| Compound | Symmetry | Method | Remark | Result |
|---|---|---|---|---|
| rhombohedral BaRhAu₂ | R3̄m | MACE-MPA-0 (machine-learned potential) | without LO-TO splitting | ω_max(Γ) 170 cm⁻¹ |
| monoclinic AgZnInSe₃ | Cm | MS2 | - | calculated bandgap energy 0.23 eV |
| tetragonal Sr₂TiNbO₆ | I4/m | PBEsol | - | bulk elastic modulus 179 GPa |
| tetragonal MoPt₈ | I4/mmm | r²SCAN | - | formation energy -0.19 eV atom⁻¹ |
| Ga2In5As2Sb5 | R3m | PBEsol | - | formation energy -0.10 eV atom⁻¹ |
| trigonal Y₂ZnGa₃ | P3m1 | r²SCAN+SOC | - | calculated bandgap energy 0.00 eV |
| rhombohedral Ba₂SrIn₄O₉ | R32 | PBEsol | - | one-third of the trace of the high-frequency dielectric tensor 4.731; static refractive index n(0) averaged over directions 2.175; optical anisotropy Δn (ne − no) 0.046 |
| ZrTaFe2 | P4/mmm | r²SCAN | - | average volume per atom 15.3 A^3/atom |
| trigonal Ba₃SSe₂ | P3̄m1 | r²SCAN | - | electron effective mass 0.43 m_e |
| orthorhombic SrZn₂AlSi | Imm2 | PET-OMat-S (machine-learned potential) | - | lowest optical-branch frequency at the BZ center (negative for an imaginary mode) 98.01 cm⁻¹ |
| In3GaN3Sb | Cm | SevenNet-0 (machine-learned potential) | - | average volume per atom 19.6 A^3/atom |
| cubic InSnCu₄ | F4̄3m | HSE06 | - | near-Fermi-level density of states (DOS, window half-width ≈ 0.2 eV) 0.201 states/eV per atom |